Simulation summary

At the HSE06-D3(BJ)//r2SCAN+rVV10 level, the reaction GeH4(g) + H* → GeH3* + H2(g) (exchange with a surface group; the molecule's Ge atom gives one of its own H atoms to the leaving group, and takes the surface's) at a surface Si atom at a step's edge on stepped Si(001)-2x1:H surface, SB steps, no rebonding at the edge (4.73 nm² cell) (remark: not checked against measurements; the saddle covers only part of the step) shows a barrier height referenced to the adsorbed state of 2.15 eV, an energy of the transition state above the separated reactants of 1.85 eV, an activation energy of the reverse reaction starting from the adsorbed products of 2.18 eV and an overall kinetic barrier for reaction and desorption (largest cumulative climb between any state and a later one) of 2.15 eV. At the r2SCAN+rVV10 level, the surface of amorphous InGaZnO4, initially clean, with HF adsorbed at an areal density of 7.7 nm⁻² (1.16 nm² cell) (remark: a rebuilt layer, which a real surface needn't reach; from a provisional projection; one patch of a glass that a learned potential made) shows a pre-modification ⟨ICOHP(O–Zn)⟩ over unbroken backbonds of outward-displaced surface O coordinated by 2 added H of -2.26 eV and an ICOHP on the modified surface averaged over the intact backbonds to Zn neighbors of a raised surface O bearing 2 added H of -1.50 eV.